DFT results

Ga$_{14}$Se$_7$Bi$_2$Te$_{12}$ in P1, pair in the close arrangement; B3LYP (remark: doubtful); calculated widest gap near the Fermi level: 0.703 eV
Cs2SiH6 in Fm-3m, Al substituting for Si, 1 in 8; r2SCAN; net spin moment of the cell: 1 μB; largest spin moment on one atom: 0.113 μB